Calculated properties

According to r²SCAN+rVV10//rev-vdW-DF2, adsorbed RhF5 on Rh(111) (remark: the same calculation in rev-vdW-DF2 missed its lab check on binding energies; the slab's lower magnetic state isn't used) has a free energy of adsorption with harmonic vibrational contributions at 200 °C and 10 Pa of -4.10 eV, a free energy of adsorption with harmonic vibrational contributions at 300 °C and 10 Pa of -3.82 eV and a free energy of adsorption with harmonic vibrational contributions at 400 °C and 10 Pa of -3.53 eV.
According to RPBE on rescaled r²SCAN geometries, a free-standing 0.83 nm diameter [110] nanowire of Nb (Im-3m) (14 atoms per repeat, 300 K, current along the wire) (remark: not checked against measurements; functionals differ widely on its moments) has a ballistic conductance G with a rigid -0.2 eV shift of the Fermi level of 5.46 G₀, a ballistic conductance G with a rigid -0.1 eV shift of the Fermi level of 6.15 G₀, a ballistic conductance G with a rigid +0.1 eV shift of the Fermi level of 5.60 G₀ and a ballistic conductance G with a rigid +0.2 eV shift of the Fermi level of 5.47 G₀.
At the r²SCAN ΔSCF on HSE06 geometries level, an O atom (bonded to 2 Si at 1.60 to 1.67 Å with an angle of 137°; 3.2 Å from the defect's centre; 1.0 Å into the amorphous SiO2 from the Si/SiO2 interface at the channel's lower face) at a Si dangling bond (backed by three Si) (charge -1; 0.4 Å into the Si from the Si/SiO2 interface at the channel's lower face) in a stack of Al-doped HfO2/SiO2 dielectric stack on the (001) surface of silicon (remark: atoms' shifts narrowly missed their lab check; one small model of the interface) shows a change in the same atom's O 1s binding energy on introducing the defect of -0.51 eV.
At the rev-vdW-DF2//r²SCAN+rVV10 level, HfCl4 on bare Si(111)-(2×2) featuring adatoms and rest atoms (undissociated, 0.65 molecules/nm²) (remark: the same calculation in r2SCAN+rVV10 missed its lab check; partly dissociated, with a bond stretched by over 18%; at best metastable, as a reacted form is lower in r2SCAN+rVV10) shows an adsorption energy (negative if bound) of -1.08 eV.
At the ωB97M-V//r²SCAN+rVV10 level, H2O2 on the fluorinated β-Ga2O3(010) surface carrying 2.9 terminal and 8.7 bridging F atoms per nm² (undissociated, 0.73 molecules/nm²) (remark: not checked against measurements; the surface is metastable, as it has a lower form; a bond of the surface opens) shows an adsorption energy (negative if bound) of -1.46 eV.
At the ωB97X-D3(BJ) level, the HF···Si(OCH3)(OSiH3)3 reactant complex on the gas-phase pathway to CH3OH + SiF(OSiH3)3 (singlet; second reactant: a molecular model of a methoxy group; surface modeled: silica) shows a r(H–F) of the scissile bond of 0.95 angstrom, a Mayer bond order (MBO) of the H–F bond cleaved during the reaction of 0.91, a r(Si–O) of the scissile bond of 1.64 angstrom, a Mayer bond order (MBO) of the Si–O bond cleaved during the reaction of 1.12, a r(H–O) for the bond made in the reaction of 1.63 angstrom and a hydrogen-oxygen bond order from Mayer analysis for the bond that the reaction forms of 0.09.
According to RPBE, the Si_Al substitution at the CSL Σ9 (221)[1-10] symmetric tilt boundary in NiAl (CsCl structure) (areal solute density 1/0.74 nm⁻²) (remark: not checked against measurements) has a minimum segregation energy over all sites, relative to a substitutional site in bulk NiAl (negative if bound) of -0.40 eV.
According to r²SCAN+rVV10//rev-vdW-DF2, Co(CO)3(NO) adsorbed on a silicon-terminated CoSi2(111) slab precovered with 2.7 cobalt atoms per nm² (A = 1.12 nm²) (remark: the same calculation in rev-vdW-DF2 missed its lab check on clean surfaces; an adsorbed state may be short-lived; it may split as it lands; it binds differently on the clean surface) has a shift in adsorption energy vs. the clean surface (positive if weaker) of -1.31 eV.
At the PBEsol (partly with r²SCAN force constants) + T-matrix and Boltzmann transport level, W_B in cubic boron nitride (RTA solution at 300 K, charge-neutral centers with 1 unpaired electron, N_def = 1×10^20 cm^-3) (remark: the same calculation in r2SCAN missed its lab check; leaves out scattering by the defect's spin or reorientation; from a small supercell, whose images affect the defect strongly; the force constants are rough; sensitive to a small gap between the defect's levels) shows a frequency below which phonons contribute 50% of κL of 12 THz and a phonon mean free path at 50% cumulative thermal conductivity of 81 nm.
At the DFT-PBEsol level, Ni on Cu's site in CuAl (C2/m) (the 4i Cu site whose nearest neighbor is Al at 2.38 Å, cell with β = 125°) (remark: not checked against measurements) shows a ΔEf relative to the most stable Ni site (Cu-rich limit set by E_f = 0 for a native defect) of 0.00 eV, a ΔEf relative to the most stable Ni site (Al-rich limit set by E_f = 0 for a native defect) of 0.00 eV and a defect formation energy relative to the lowest-energy Ni site, with chemical potentials halfway between their extremes of 0.00 eV.
At the HSE06 ΔSCF on r²SCAN+rVV10 geometries level, a Cl atom (bonded to Si; one of 2 alike) of intact adsorbed SiHCl3 on amorphous Al2O3 with 7.2 OH per nm² (coverage 0.90 per nm²) (remark: not checked against measurements; one small patch, and a learned potential made the glass; the surface is metastable, as it has a lower form; at best metastable, as a reacted form is lower; a bond of the surface opens) shows a Cl 2p3/2 XPS chemical shift referenced to the Cl atom bonded to Si in the free SiHCl3 molecule of -1.76 eV.
According to DD-RSH-CAM, H_Se in cristobalite-like germanium diselenide (I-42d, No. 122) (remark: a charge may not be stable; this method missed its lab check on levels) has a luminescence band width at room temperature for capture of an electron by the defect with charge 0 of 0.42 eV.
According to PBE0-D3(BJ)//ωB97X-D3(BJ), the gas-phase DEA reaction IrO2I2 + e⁻ → IrOI2⁻ + O (remark: not checked against measurements) has a thermodynamic energy threshold E_thr at 0 K of 0.55 eV.
According to HSE06 ΔSCF on r²SCAN+rVV10 geometries, a Hf atom (in C9H17HfN2; bonded to 2 N and 5 C, and to 2 O of the surface) of the adsorbed product of the step O-H* + HfCp(NMe2)3 → O-Hf(C5H5)(NMe2)2* + HNMe2 on hydroxylated monoclinic HfO2(-111), with 2.3 terminal OH and 2.3 bridging OH per nm² (coverage 0.76 per nm²) (remark: not checked against measurements; the product may have lower forms; less sure for a transition metal in a compound) has a Hf 4f7/2 core-electron binding energy shift (ΔCEBE) from Hf attached to 3 N and 5 C in gaseous (C5H5)Hf[N(CH3)2]3 of 0.62 eV.
At the PBEsol on rescaled r²SCAN geometries level, a freestanding NW (wire axis ∥ [2-1-10], D = 1.09 nm) of tungsten carbide (P-6m2, No. 187) (26-atom W13C13 repeat unit, axial transport at 300 K) (remark: not checked against measurements; functionals differ widely on its moments; its moments gain little, and may vanish with more k-points) shows a ballistic conductance G with a rigid -0.2 eV shift of the Fermi level of 5.71 G₀, a ballistic conductance G with a rigid -0.1 eV shift of the Fermi level of 6.58 G₀, a ballistic conductance G with a rigid +0.1 eV shift of the Fermi level of 8.29 G₀ and a ballistic conductance G with a rigid +0.2 eV shift of the Fermi level of 8.90 G₀.
At the ωB97M-V//ωB97X-D3(BJ) level, the capture of a free electron by vapor-phase Sn(GeH3)Cl3 with dissociation to SnCl3⁻ + GeH3 (remark: not checked against measurements) shows a thermodynamic energy threshold E_thr at 0 K of -1.47 eV.